Simulation summary

Calculations on the band of the bend of OH bonded to Si (mixed with the Si-O stretch of OH bonded to Si; motion of the slab's own bonds; one mode per cell) at the reacting site after the step O-MoOCl3* + H2S → O-MoOCl2(SH)* + HCl (earlier: MoOCl4 binds at O-H and loses Cl as HCl) on α-cristobalite SiO2(101) with 4.9 single silanols per nm² (1.6 nm² cell) with r2SCAN+rVV10 (remark: not checked against measurements; the product may have lower forms; less sure, as it couples to atoms that were held) yield an integrated IR absorption intensity per cell, polarised along the surface normal of 39 km/mol.